Simulation summary

Formula & Symmetry & System & Theory & Remark & Mean electron mass [m_e] & experimental value \\
\hline
AuNa5As2 & #166 & - & HSE06 & - & 0.52 & - \\
YbNaCs2Cl6 & #225 & +2.4% biaxial strain in (001), no Poisson relaxation & r²SCAN & - & 1.35 & - \\
C12H12N2S2 & P-1 & at 3 GPa & rVV10 & - & 1.15 & - \\
C2H5F6N2Bi & #14 & using the C2H5F6N2Sb cell parameters & rVV10 & - & 1.97 & - \\
Li8SnPbO8 & Amm2 & - & LDA+U & - & 0.54 & - \\
SnTi2Cd2O8 & #12 & - & r²SCAN & - & 0.64 & - \\
tetragonal BiOBr & P4/nmm & -4.5% biaxial strain in the (001) plane & LAK & - & 0.38 & - \\
C6FCl2N3O6 & #5 & at 1.5 GPa & HSE06+D3 & - & 2.79 & - \\
ordered Hf0.5Ti0.5O2 & #113 & under biaxial strain of +1% in the (001) plane & r²SCAN & doubtful & 3.31 & - \\
magnesium aluminate & #160 & -3.6% strain along the [11-20] axis, no transverse cell relaxation & r²SCAN & - & 0.45 & - \\
chalcopyrite cadmium tin phosphide & #122 & [110], [001] shear strain component = +5.4% & rSCAN & - & 0.07 & unstrained CdSnP2 (chalcopyrite, I-42d): electron mass = 0.036 m_e (300 K) \\
Zn4MgSTe4 & #119 & +3% uniaxial deformation along [110] & PBEsol & - & 0.11 & - \\